RPBE//rev-vdW-DF2 gives CH2 on Rh(111) at an initial Cp coverage of 1.9 nm⁻² (1.57 nm² surface supercell) (remark: the same calculation in rev-vdW-DF2 missed its lab check on clean surfaces; the clean surface's cell may differ in width) a shift in adsorption energy vs. the clean surface (positive if weaker) of 0.12 eV.